Formula	Symmetry	Case	Method	Remark	Fermi-contact hyperfine coupling a for silicon-29 [MHz]	²⁹Si anisotropic hyperfine parameter b (with A∥ = a + 2b) [MHz]
low quartz (O2Si)	-	complex of a B-on-Si substitution and a B-on-Si substitution, charge -1, spin 1/2, about C1 symmetry, nucleus: Si with 4 O at 1.59 to 1.63 Å, 3.42 Å from the atom with the most spin	DD-PBE0 on HSE06 geometries	the isotropic part lacks core polarization	2.25	-0.35
diamond cubic Si	Fd-3m	B on Si's site next to S on Si's site, charge 0, spin 1/2, about C3v symmetry, nucleus: Si with 1 S at 2.33 Å and 3 Si at 2.34 to 2.37 Å, 4.37 Å from the atom with the most spin, mean of 3 alike	HSE06	probably depends on the cell's size; the isotropic part lacks core polarization	-3.77	-3.97
4H-CSi	-	Ti interstitial, 4H polytype, charge 0, spin 1, about Cs symmetry, nucleus: Si with 4 C at 1.79 to 1.99 Å and 1 Ti at 2.22 Å, 2.22 Å from the atom with the most spin, mean of 2 alike	DD-PBE0 on HSE06 geometries	the ground state is unsure; the isotropic part lacks core polarization	-5.95	-2.56
β-N4Si3	-	complex of a P-on-Si substitution and a vacant N site, charge -1, spin 1/2, on the N site with 3 Si at a mean 1.74 Å, about C1 symmetry, nucleus: Si with 3 N at 1.78 to 1.83 Å, 2.82 Å from the atom with the most spin	DD-PBE0 on HSE06 geometries	this charge is never the stable one; the isotropic part lacks core polarization	-402	-20.0